Na at an W site in a-W₅₀Si₂₀N₃₀ (mean over sites) was studied in r²SCAN (remark: not checked against measurements; a learned potential made the glass; only 1 site gave a value; sites were chosen for an easy hop of the host's atom), where its barrier to hop into a neighbouring W vacancy equals 0.81 eV.